Calculated properties

the reaction Si3H8* → SiH3SiH2* + SiH3* on Si-terminated CoSi2(111) precovered with 16.1 Si per nm² (1.12 nm² cell) was studied in rev-vdW-DF2, where its Si-Si distance in the transition state (breaking bond) equals 2.59 Å, its magnitude of the transition state's imaginary frequency (rigid slab) equals 290 cm-1, its net Bader charge on the adsorbate in the transition state equals -0.07 e and its zero-point correction to the forward barrier equals -0.04 eV.

the reaction Si$_3$H$_8$* → SiH$_3$SiH$_2$* + SiH$_3$* on Si-terminated PtSi(011) (axes b < a < c) was studied in rev-vdW-DF2, where its Si-Si distance in the transition state (breaking bond) equals 2.57 Å, its magnitude of the transition state's imaginary frequency (rigid slab) equals 253 cm-1, its net Bader charge on the adsorbate in the transition state equals 0.07 e and its zero-point correction to the forward barrier equals -0.05 eV.

the reaction SiH3SiHSiH3* → SiH3SiH* + SiH3* on Mo/Si-terminated tetragonal MoSi2(110) was studied in rev-vdW-DF2, where its Si-Si distance in the transition state (breaking bond) equals 3.32 Å, its magnitude of the transition state's imaginary frequency (rigid slab) equals 162 cm-1, its net Bader charge on the adsorbate in the transition state equals -0.45 e and its zero-point correction to the forward barrier equals -0.04 eV.

Within rev-vdW-DF2, SiH$_3$SiH$_2$SiH$_2$* → SiH$_2$SiH$_2$* + SiH$_3$* on Si-terminated TaSi$_2$(10$\bar{1}$2) is found to have a Si-Si distance in the transition state (breaking bond) of 2.67 Å, a magnitude of the transition state's imaginary frequency (rigid slab) of 69 cm-1, a net Bader charge on the adsorbate in the transition state of -0.86 e and a zero-point correction to the forward barrier of -0.03 eV.

the elementary step c-[SiSiSi]* → SiSiSi* on Ru(0001) was studied in rev-vdW-DF2, where its Si-Si distance in the transition state (breaking bond) equals 3.68 Å, its magnitude of the transition state's imaginary frequency (rigid slab) equals 67 cm-1, its net Bader charge on the adsorbate in the transition state equals 1.05 e and its zero-point correction to the forward barrier equals -0.01 eV.

the reaction SiCl2SiCl3* → SiCl3* + SiCl2* on Si-terminated NbSi2(10-12) was studied in rev-vdW-DF2 (remark: the saddle has no imaginary mode on a rigid slab), where its Si-Si distance in the transition state (breaking bond) equals 2.71 Å, its net Bader charge on the adsorbate in the transition state equals -0.61 e and its zero-point correction to the forward barrier equals -0.02 eV.

bond cleavage in SiH$_3$SiH* to yield SiH$_3$* and SiH* on the Si-terminated TiSi(210) slab (bulk cell with b < c < a) was studied in rev-vdW-DF2, where its Si-Si distance in the transition state (breaking bond) equals 3.65 Å, its magnitude of the transition state's imaginary frequency (rigid slab) equals 45 cm-1, its net Bader charge on the adsorbate in the transition state equals -0.83 e and its zero-point correction to the forward barrier equals -0.04 eV.

Within rev-vdW-DF2, the reaction SiH$_3$SiH* → SiH$_3$* + SiH* on Si-terminated IrSi(011) (axes b < a < c) is found to have a Si-Si distance in the transition state (breaking bond) of 2.49 Å, a magnitude of the transition state's imaginary frequency (rigid slab) of 81 cm-1, a net Bader charge on the adsorbate in the transition state of 0.61 e and a zero-point correction to the forward barrier of -0.03 eV.

SiH$_2$SiH$_2$_ad → 2 SiH$_2$_ad on Ni/Si-terminated NiSi(111) was studied in rev-vdW-DF2, where its Si-Si distance in the transition state (breaking bond) equals 2.97 Å, its magnitude of the transition state's imaginary frequency (rigid slab) equals 70 cm-1, its net Bader charge on the adsorbate in the transition state equals 0.23 e and its zero-point correction to the forward barrier equals -0.02 eV.

Within rev-vdW-DF2, SiH$_3$SiH$_2$* → SiH$_3$* + SiH$_2$* on the Sc/Si-terminated ScSi(010) surface (lattice parameters c < a < b) is found to have a Si-Si distance in the transition state (breaking bond) of 2.65 Å, a magnitude of the transition state's imaginary frequency (rigid slab) of 69 cm-1, a net Bader charge on the adsorbate in the transition state of -1.37 e and a zero-point correction to the forward barrier of -0.09 eV.